Simulation summary

Formula & Symmetry & Method & Theoretical E$_g$ [eV] \\
\hline
alpha-Hf$_2$O$_9$P$_2$ & - & DFT-HSE06 & 6.81 \\
Cu2Se3 & Fdd2 & DFT-HSE06 & 0.00 \\
tetragonal Sc$_2$La$_2$SrO$_7$ & I4/mmm & QSGW & 6.60 \\
tetragonal ScAgSr$_2$O$_4$ & P4/mmm & DFT-HSE06 & 3.15 \\